Calculated properties

HSE06-D3(BJ)//r2SCAN+rVV10 with a CCSD(T) cluster correction predicts that the reaction Si2H6(g) → Si2H5* + H* (dissociative adsorption; Si2H5 goes to the Ge atom and H to the Si atom) at two bonded surface atoms (bare Si and bare Ge) on otherwise H-passivated Si(110) surface (1.25 nm² simulation cell) (remark: not checked against measurements) has an adsorption energy of the reactant before it reacts (negative values mean binding) of -0.47 eV and an E_rxn (product vs. separated reactants) of -2.24 eV.

rev-vdW-DF2//r2SCAN+rVV10 predicts that the etch step HF(g) → F (on 1 W) + H (on 1 O) (HF splitting its H-F bond, starting over W and O) on W(110), with half a layer of O in threefold hollows (2×1) (in-plane supercell area: 1.13 nm2) (remark: not checked against measurements) has a ΔE_ads before reaction (negative if bound) of -0.31 eV and a product energy with respect to the separated reactants of -0.64 eV.

rev-vdW-DF2//r2SCAN+rVV10 gives the reaction Si-H* + SiH3(NiPr2) → Si-SiH3* + HNiPr2 (ligand exchange on a hydrogen-ended surface) on 2×1-reconstructed Si(100) with each dimer atom terminated by one H (1.18 nm² simulation cell) (remark: not checked against measurements) an adsorption energy of the reactant before it reacts (negative values mean binding) of -0.44 eV, an energy of reaction between isolated reactants and isolated products of -0.06 eV, a reaction energy to the adsorbed product state, referenced to the separated reactants, before desorption of -0.33 eV and a product desorption energy of 0.27 eV.

HSE06-D3(BJ)//r2SCAN+rVV10 with a ωB97M-V cluster correction predicts that the etch step (*Ge)2(*GeCl)GeCl + H2O(g) → (*Ge)2GeCl(OH) + *GeHCl (H2O breaking the Ge-Ge dimer bond) on Ge(100)-(2×1), with one Cl on each dimer atom (1.28 nm² cell) (remark: not checked against measurements) has a ΔE_ads prior to reaction (< 0 when bound) of -0.35 eV and an energy of reaction (infinitely separated reactants to product) of 0.55 eV.